formula  space group  case  method  a-axis phonon thermal conductivity κph [W/(m·K)]  κL,b [W/(m·K)]  κL along c [W/(m·K)]
Ga2Au2Se3S  No. 5  at 300 K  r2SCAN meta-GGA  0.94  0.94  0.58
GeSiO4  P3121  at 300 K  r2SCAN meta-GGA  4.4  4.4  9.1